Calculated properties

1. Li4(OH)3Br (space group P21/m, no. 11), valence-band holes: HSE06+SOC (remark: The holes are so heavy that they may hop rather than move in bands, which the calculation assumes) Seebeck coefficient at 900 K and a carrier concentration of 1e+18 cm⁻³ 846 μV/K, Seebeck coefficient at 900 K and a carrier concentration of 1e+19 cm⁻³ 647 μV/K, Seebeck coefficient at 900 K and a carrier concentration of 1e+20 cm⁻³ 449 μV/K, Seebeck coefficient at 900 K and a carrier concentration of 1e+21 cm⁻³ 253 μV/K
2. BaCa2BiAs (space group P4mm, no. 99), n-type conduction: HSE06+SOC Seebeck coefficient at 900 K and a carrier concentration of 1e+18 cm⁻³ -490 μV/K, Seebeck coefficient at 900 K and a carrier concentration of 1e+19 cm⁻³ -301 μV/K, Seebeck coefficient at 900 K and a carrier concentration of 1e+20 cm⁻³ -164 μV/K
3. Ba3Mg2Cu2Sb4 (space group P-3m1, no. 164), n-type conduction: HSE06+SOC Seebeck coefficient at 900 K and a carrier concentration of 1e+18 cm⁻³ 19 μV/K
4. Ga4Se3S (space group P63mc, no. 186), valence-band holes: HSE06+SOC Seebeck coefficient at 900 K and a carrier concentration of 1e+21 cm⁻³ 46 μV/K
5. Bi2Ge3Te6 (space group R-3m), holes: r²SCAN+SOC (remark: The undoped crystal's own electrons and holes change the coefficient by 10 μV/K or more up to 10¹⁸ per cm³ at 300 K, up to 10²⁰ at 600 K and up to 10²⁰ at 900 K, and the second set's often at heavier doping and lower temperature too. Those values hang on the gap, and on giving electrons and holes the same relaxation time. r2SCAN usually makes a gap too narrow. HSE06 gives these bands a gap of 0.19 eV) Seebeck coefficient at 900 K and a carrier concentration of 1e+18 cm⁻³ 110 μV/K, Seebeck coefficient at 900 K and a carrier concentration of 1e+19 cm⁻³ 129 μV/K, Seebeck coefficient at 900 K and a carrier concentration of 1e+21 cm⁻³ 116 μV/K
6. CaNiO3 (space group P63mc, no. 186), valence-band holes: HSE06+SOC Seebeck coefficient at 900 K and a carrier concentration of 1e+18 cm⁻³ 786 μV/K, Seebeck coefficient at 900 K and a carrier concentration of 1e+19 cm⁻³ 588 μV/K, Seebeck coefficient at 900 K and a carrier concentration of 1e+20 cm⁻³ 393 μV/K, Seebeck coefficient at 900 K and a carrier concentration of 1e+21 cm⁻³ 224 μV/K
7. BaDy2PdO5 (space group P4/mbm, no. 127), valence-band holes: HSE06 Seebeck coefficient at 900 K and a carrier concentration of 1e+18 cm⁻³ 858 μV/K, Seebeck coefficient at 900 K and a carrier concentration of 1e+19 cm⁻³ 659 μV/K, Seebeck coefficient at 900 K and a carrier concentration of 1e+20 cm⁻³ 461 μV/K, Seebeck coefficient at 900 K and a carrier concentration of 1e+21 cm⁻³ 263 μV/K
8. CuCoZrS4 (space group Imma), electrons: HSE06+SOC Seebeck coefficient at 900 K and a carrier concentration of 1e+18 cm⁻³ -448 μV/K, Seebeck coefficient at 900 K and a carrier concentration of 1e+19 cm⁻³ -458 μV/K, Seebeck coefficient at 900 K and a carrier concentration of 1e+20 cm⁻³ -280 μV/K, Seebeck coefficient at 900 K and a carrier concentration of 1e+21 cm⁻³ -135 μV/K
9. Ba2HfSe2S2 (space group I4/mmm, no. 139), valence-band holes: r²SCAN+SOC (remark: The undoped crystal's own electrons and holes change the coefficient by 10 μV/K or more up to 10¹⁹ per cm³ at 900 K, and the second set's often at heavier doping and lower temperature too. Those values hang on the gap, and on giving electrons and holes the same relaxation time. r2SCAN usually makes a gap too narrow. HSE06 gives these bands a gap of 1.27 eV) Seebeck coefficient at 900 K and a carrier concentration of 1e+18 cm⁻³ 56 μV/K
10. BaBi2O5 (space group Cmcm, no. 63), n-type conduction: HSE06+SOC Seebeck coefficient at 900 K and a carrier concentration of 1e+18 cm⁻³ -8 μV/K
11. 21H-SiC, valence-band holes: r²SCAN+SOC Seebeck coefficient at 900 K and a carrier concentration of 1e+18 cm⁻³ 756 μV/K, Seebeck coefficient at 900 K and a carrier concentration of 1e+19 cm⁻³ 558 μV/K, Seebeck coefficient at 900 K and a carrier concentration of 1e+20 cm⁻³ 360 μV/K, Seebeck coefficient at 900 K and a carrier concentration of 1e+21 cm⁻³ 171 μV/K
12. HfP2 (space group Pnma, no. 62), valence-band holes: HSE06+SOC Seebeck coefficient at 900 K and a carrier concentration of 1e+18 cm⁻³ 1 μV/K
13. Cu2TiS3 (space group C2/m, no. 12), valence-band holes: r²SCAN+SOC (remark: The undoped crystal's own electrons and holes change the coefficient by 10 μV/K or more up to 10¹⁹ per cm³ at 600 K and up to 10²⁰ at 900 K, and the second set's often at heavier doping and lower temperature too. Those values hang on the gap, and on giving electrons and holes the same relaxation time. r2SCAN usually makes a gap too narrow) Seebeck coefficient at 900 K and a carrier concentration of 1e+18 cm⁻³ 25 μV/K
14. NbNiTe5 (space group Cmcm, no. 63), valence-band holes: r²SCAN+SOC (remark: The undoped crystal's own electrons and holes change the coefficient by 10 μV/K or more up to 10²¹ per cm³ at 300 K, up to 10²¹ at 600 K and up to 10²¹ at 900 K, and the second set's often at heavier doping and lower temperature too. Those values, of which some even have their sign reversed, hang on the overlap, and on giving electrons and holes the same relaxation time. r2SCAN can close a real gap. HSE06 gives these bands no gap) Seebeck coefficient at 900 K and a carrier concentration of 1e+18 cm⁻³ -3 μV/K, Seebeck coefficient at 900 K and a carrier concentration of 1e+19 cm⁻³ -3 μV/K, Seebeck coefficient at 900 K and a carrier concentration of 1e+20 cm⁻³ -3 μV/K, Seebeck coefficient at 900 K and a carrier concentration of 1e+21 cm⁻³ -1 μV/K
15. CsNaSe (space group P4/nmm, no. 129), n-type conduction: HSE06+SOC Seebeck coefficient at 900 K and a carrier concentration of 1e+18 cm⁻³ -468 μV/K, Seebeck coefficient at 900 K and a carrier concentration of 1e+19 cm⁻³ -275 μV/K, Seebeck coefficient at 900 K and a carrier concentration of 1e+20 cm⁻³ -119 μV/K
16. La6MgGe2S14 (space group P3), electrons: HSE06+SOC Seebeck coefficient at 900 K and a carrier concentration of 1e+21 cm⁻³ -96 μV/K